DFT results

formula; system; method; remark; result
unsupported (111) nanosheet comprising 4 cationic layers of orthorhombic Pca21-Hf0.5Zr0.5O2; P ∥ c, alternating Hf/Zr planes, unpassivated; r2SCAN on r2SCAN+rVV10 geometries; "not checked against measurements; includes the effect of the field from its faces' net charge"; "slab energy in excess of the bulk crystal divided by the total area of both surfaces 1.384 J/m²; total energy relative to the bulk m-phase (P21/c) 544.8 meV per cation"
unsupported (101) nanosheet comprising 8 cationic layers of orthorhombic Pca21-ZrO2; polar c axis, in-plane lattice parameters relaxed, as-cut surface areas, clean surfaces, faces labeled by the as-cut polarization; PBEsol on r2SCAN+rVV10 geometries; "not checked against measurements; the film left that phase as it relaxed, and what it became depends on the search"; "slab energy in excess of the bulk crystal divided by the total area of both surfaces 1.664 J/m²; total energy relative to the bulk m-phase (P21/c) 533.6 meV per cation; vacuum level step across the film (positive-polarization side minus negative-polarization side) -0.95 eV"
a free-standing (110) film of 6 cation layers cut from tetragonal (P42/nmc) HfO2; indexed on a 3.6 × 3.6 × 5.2 Å cell, with 1 NH3 taken up on each face per 26 Å² cell; r2SCAN+rVV10; "not checked against measurements; the film left that phase as it relaxed, and what it became depends on the search"; "slab energy in excess of the bulk crystal and free NH3 at 0 K, divided by the total area of both surfaces 0.606 J/m²; E_rel w.r.t. monoclinic P21/c bulk and NH3(g) at 0 K 291.8 meV per cation"